Simulation summary

CdBr2·2H2O (C2/m); r²SCAN+rVV10; conduction-band density-of-states effective mass: 0.34 m₀; electron effective density of states (Nc) at 300 K: 4.9e+18 cm⁻³; energy difference between the first and second conduction bands: 2.60 eV; hole effective mass: 1.3 m₀; m_h* (DOS): 5.1 m₀; effective density of states for holes at T = 300 K: 2.9e+20 cm⁻³
EuFe2P2 (I4/mmm); r²SCAN; formation energy from the elements: -0.82 eV atom⁻¹